Simulation summary

## Cd1 Mg3 Zn1 (No. 44), at 0.5 GPa
LAK results
DOS near EF (about ±0.2 eV): 0.269 states/eV per atom

## Au1 O2 Sr1 (No. 123)
PET-OMAD-S (machine-learned potential) results
elastic tensor component C44: 27.10 GPa
Poisson's ratio (Voigt–Reuss–Hill average): 0.308
longitudinal sound velocity vl (polycrystalline): 4.269 km s⁻¹
polycrystalline shear wave velocity: 2.247 km s⁻¹
Debye temperature (elastic): 304.9 K

## Ca1 H6 Mg2 (No. 123), +1.6% biaxial strain in the (110) plane
r²SCAN results
remark: without LO-TO splitting
ω_max(Γ): 1685 cm-1

## H1 P1 Rb1 Sc1 (No. 186)
r²SCAN+D3(BJ) results
directionally averaged hole effective mass (harmonic mean): 1.952 m₀

## C1 N1 Nb2 (No. 194)
r²SCAN results
ρ(300 K): 30 uOhm cm

## Cs1 I3 Rb2 (No. 164)
GGA-PBEsol results
static k value: 5

## wurtzite CdSe (P63mc), at 0.5 GPa
r²SCAN results
volume change: -0.939 %

## Rb2MnI4 (I4/mmm)
MACE-MPA-0 (machine-learned potential) results
mean atomic volume: 45 A^3/atom

## Be1 Cd2 Mg1 Se1 Te3 (No. 8)
AM05 results
formation energy: -0.5 eV atom⁻¹

## Mg2ZnO3 (I4/mmm)
GGA-PBEsol results
remark: without LO-TO splitting
ω_max(Γ): 558 cm-1

## Cu1 Mg1 P1 (No. 129)
vdW-DF2 results
mean atomic volume: 16 A^3/atom

## Ca1 La1 Pd1 (No. 107)
GGA-PBEsol results
ρ(300 K): 72 uOhm cm

## WMoPt2 (Pmmm)
LAK results
formation energy: -0.2 eV atom⁻¹

## Ru1 V4 W1 (No. 123)
GGA-PBEsol results
product of resistivity and electron mean free path in the ab plane: 7.790 10⁻¹⁶ Ω m²
out-of-plane (c-axis) ρλ product: 12.80 10⁻¹⁶ Ω m²
Poisson's ratio (Voigt–Reuss–Hill average): 0.331
longitudinal sound velocity vl (polycrystalline): 6.074 km s⁻¹
polycrystalline shear wave velocity: 3.051 km s⁻¹
Debye temperature (elastic): 429.2 K

## Bi1 Ca1 Cl1 Mg1 (No. 166)
rVV10 results
elastic tensor component C13: 24.78 GPa
elastic tensor component C33: 64.03 GPa
elastic tensor component C44: 24.00 GPa
Poisson's ratio (Voigt–Reuss–Hill average): 0.278

## Ga1 K1 Po2 (No. 140)
GGA-PBEsol results
remark: without LO-TO splitting
ω_max(Γ): 195 cm-1

## Li2SiF6 (P-31m)
GGA-PBEsol results
remark: doubtful
directionally averaged hole effective mass (harmonic mean): 6.343 m₀

## Ge3 Hf3 N8 (No. 166), -1.5% biaxial strain in the (11-20) plane
GGA-PBEsol results
E_strained − E_unstrained: 6.153 meV per atom
avg. in-plane stress (+ = tension): -5.619 GPa

## Nb1 O4 Rb3 (No. 139)
HSE results
formation energy: -1.6 eV atom⁻¹

## Br1 H1 O1 Sr1 (No. 186)
SevenNet-0 (machine-learned potential) results
elastic tensor component C44: 8.98 GPa
Poisson's ratio (Voigt–Reuss–Hill average): 0.313
longitudinal sound velocity vl (polycrystalline): 3.688 km s⁻¹
polycrystalline shear wave velocity: 1.925 km s⁻¹
Debye temperature (elastic): 232.5 K

## Al4 As4 Cd1 S1 (No. 160), +1% biaxial strain in the (10-10) plane
r²SCAN results
remark: without LO-TO splitting
ω_max(Γ): 448 cm-1

## Mn1 Mo3 S8 (No. 166)
rVV10 results
remark: doubtful: the cell and its end members may not have kept one structure
alloy formation enthalpy from the R3̄m parent compounds MnS₂ and MoS₂: 42.76 meV per atom

## Cu1 Si1 Sr2 (No. 160)
LDA results
remark: doubtful
mean magnitude of the group velocity on the Fermi surface: 2.643 10⁵ m/s

## Ba1 Si1 Sr1 (No. 62)
GGA-PBEsol results
remark: without LO-TO splitting
ω_max(Γ): 219 cm-1